Within r2SCAN, the point defect Vac_V⁰ (site 3 of 4) in V15Rh (space group Pm-3m) (calculated in a cell of 32 atoms) is found to have an average outward relaxation of the first-neighbor shell around the defect of -0.136 Å and a maximum host-atom displacement of 0.137 Å. The point defect V_Na⁰ in sodium hexafluorobismuthate (NaBiF6) (space group R-3) (calculated in a cell of 32 atoms) was studied in r2SCAN, where its average outward relaxation of the first-neighbor shell around the defect equals 0.036 Å and its maximum host-atom displacement equals 0.074 Å. The point defect V_Al⁰ (next to 1 Al and 2 Ge) in La2Al2Ge (space group Cmcm) (calculated in a cell of 30 atoms) was studied in r2SCAN, where its average outward relaxation of the first-neighbor shell around the defect equals 0.059 Å and its maximum host-atom displacement equals 0.178 Å. Within r2SCAN, the point defect Ta_Nb⁰ in TaNbCo3Al3 (space group P4mm) (calculated in a cell of 32 atoms) is found to have an average outward relaxation of the first-neighbor shell around the defect of -0.005 Å and a maximum host-atom displacement of 0.019 Å. The point defect V_Sc⁰ in MgSc2In (space group Pmmm) (calculated in a cell of 32 atoms) was studied in r2SCAN, where its average outward relaxation of the first-neighbor shell around the defect equals -0.041 Å and its maximum host-atom displacement equals 0.216 Å. A neutral Ti vacancy (next to 4 Co, 4 Ru, 1 Ta and 5 Ti) in Ti3Ta2Ru4Co (space group P4mm) (40-atom cell) was studied in r2SCAN, where its average outward relaxation of the first-neighbor shell around the defect equals 0.000 Å and its maximum host-atom displacement equals 0.224 Å. The point defect V_Al⁰ in Hf2FePdCu2Al2 (space group Pmm2) (calculated in a cell of 32 atoms) was studied in r2SCAN, where its average outward relaxation of the first-neighbor shell around the defect equals -0.005 Å and its maximum host-atom displacement equals 0.085 Å. Within r2SCAN, the point defect Mg_Ni⁰ in MgRh2Ni (space group I-4m2) (calculated in a cell of 32 atoms) is found to have an average outward relaxation of the first-neighbor shell around the defect of 0.048 Å and a maximum host-atom displacement of 0.074 Å. A neutral Sn vacancy (site 1 of 3) in AuCu4Sn3 (space group Pmm2) (32-atom cell) was studied in r2SCAN, where its average outward relaxation of the first-neighbor shell around the defect equals 0.129 Å and its maximum host-atom displacement equals 0.395 Å. Within r2SCAN, the point defect V_Co⁰ (13-fold site) in Co3Cu3Al8 (space group P-1) (calculated in a cell of 28 atoms) is found to have an average outward relaxation of the first-neighbor shell around the defect of 0.008 Å and a maximum host-atom displacement of 0.127 Å. Within PBEsol, the point defect V_Si⁰ (site 3 of 7) in TaTi7Si7Ge (space group Pm) (calculated in a cell of 32 atoms) is found to have an average outward relaxation of the first-neighbor shell around the defect of -0.012 Å and a maximum host-atom displacement of 0.055 Å. The point defect V_Te⁰ (site 7 of 7) in MgZn7SeTe7 (space group Cm) (calculated in a cell of 32 atoms) was studied in r2SCAN, where its average outward relaxation of the first-neighbor shell around the defect equals -0.056 Å and its maximum host-atom displacement equals 1.235 Å. Within r2SCAN, a neutral Al vacancy (site 1 of 2) in Ga4Al2PAs5 (space group P1) (24-atom cell) is found to have an average outward relaxation of the first-neighbor shell around the defect of -0.064 Å and a maximum host-atom displacement of 0.128 Å. The point defect V_Co⁰ (site 2 of 2) in Co3CuAl4 (space group P4/mmm) (calculated in a cell of 32 atoms) was studied in r2SCAN, where its average outward relaxation of the first-neighbor shell around the defect equals -0.053 Å and its maximum host-atom displacement equals 0.056 Å. A neutral Mn vacancy in Mn2Au3 (space group Fmmm) (30-atom cell) was studied in PBEsol, where its average outward relaxation of the first-neighbor shell around the defect equals -0.070 Å and its maximum host-atom displacement equals 0.232 Å. The point defect V_O⁰ in Ba2ScHfO6 (space group Fm-3m) (calculated in a cell of 30 atoms) was studied in r2SCAN, where its average outward relaxation of the first-neighbor shell around the defect equals 0.157 Å and its maximum host-atom displacement equals 0.289 Å. Within r2SCAN, the point defect V_N⁰ in rocksalt zirconium(III) nitride (calculated in a cell of 32 atoms) is found to have an average outward relaxation of the first-neighbor shell around the defect of 0.017 Å and a maximum host-atom displacement of 0.024 Å. The point defect As_Cd⁰ in chalcopyrite cadmium germanium diarsenide (calculated in a cell of 32 atoms) was studied in r2SCAN, where its average outward relaxation of the first-neighbor shell around the defect equals -0.034 Å and its maximum host-atom displacement equals 0.051 Å. Within PBEsol, a neutral Cu-on-Ce antisite in CeCu2In (space group Fm-3m) (32-atom cell) is found to have an average outward relaxation of the first-neighbor shell around the defect of -0.462 Å and a maximum host-atom displacement of 0.462 Å. Within r2SCAN, the point defect V_Pt⁰ in TiMo5PtAl (space group Pmm2) (calculated in a cell of 32 atoms) is found to have an average outward relaxation of the first-neighbor shell around the defect of -0.049 Å and a maximum host-atom displacement of 0.100 Å. The point defect V_Mg⁰ (site 2 of 3) in Ba2Mg4GaSn3 (space group P-4m2) (calculated in a cell of 30 atoms) was studied in r2SCAN, where its average outward relaxation of the first-neighbor shell around the defect equals -0.029 Å and its maximum host-atom displacement equals 0.098 Å. The point defect V_Se⁰ (site 2 of 3) in WMo2S3Se3 (space group P3m1) (calculated in a cell of 36 atoms) was studied in r2SCAN+D3(BJ), where its average outward relaxation of the first-neighbor shell around the defect equals -0.051 Å and its maximum host-atom displacement equals 0.061 Å. Within r2SCAN, the point defect V_Ni⁰ (next to 12 Ni) in Ni7Al (space group Fm-3m) (calculated in a cell of 32 atoms) is found to have an average outward relaxation of the first-neighbor shell around the defect of -0.015 Å and a maximum host-atom displacement of 0.015 Å. Within r2SCAN, the point defect V_Ba⁰ in Ba2CaTaO6 (space group C2/m) (calculated in a cell of 30 atoms) is found to have an average outward relaxation of the first-neighbor shell around the defect of 0.145 Å and a maximum host-atom displacement of 0.392 Å. Within r2SCAN, a neutral Te-on-Ti antisite in ZrTiAs2Te2 (space group Imm2) (30-atom cell) is found to have an average outward relaxation of the first-neighbor shell around the defect of 0.142 Å and a maximum host-atom displacement of 0.191 Å. Within r2SCAN, a neutral Pd-on-Bi antisite in Ca2Pd3Bi (space group R-3m) (24-atom cell) is found to have an average outward relaxation of the first-neighbor shell around the defect of -0.058 Å and a maximum host-atom displacement of 0.147 Å. The point defect V_Co⁰ in Fe4Co4Ni5 (space group I4/m) (calculated in a cell of 26 atoms) was studied in r2SCAN, where its average outward relaxation of the first-neighbor shell around the defect equals -0.028 Å and its maximum host-atom displacement equals 0.108 Å. Within HSE06, the point defect V_Ni⁰ in nickel(II) selenite (NiSeO3) (space group Pnma) (calculated in a cell of 40 atoms) (remark: not the ground state) is found to have an average outward relaxation of the first-neighbor shell around the defect of 0.214 Å and a maximum host-atom displacement of 0.327 Å. The point defect V_Ti⁰ in Mg6YTi (space group P4/mmm) (calculated in a cell of 32 atoms) was studied in r2SCAN, where its average outward relaxation of the first-neighbor shell around the defect equals 0.010 Å and its maximum host-atom displacement equals 0.120 Å. Within r2SCAN, the point defect Ga_In⁰ (site 2 of 3) in In3Ga2As4Sb (space group Cm) (calculated in a cell of 30 atoms) is found to have an average outward relaxation of the first-neighbor shell around the defect of -0.137 Å and a maximum host-atom displacement of 0.142 Å. The point defect V_Al⁰ in Y6Al2N (space group Fm-3m) (calculated in a cell of 36 atoms) was studied in r2SCAN, where its average outward relaxation of the first-neighbor shell around the defect equals 0.064 Å and its maximum host-atom displacement equals 0.065 Å. Within r2SCAN, the point defect Mn_Pd⁰ in SrPdMnGe2 (space group I-4m2) (calculated in a cell of 25 atoms) is found to have an average outward relaxation of the first-neighbor shell around the defect of -0.003 Å and a maximum host-atom displacement of 0.060 Å.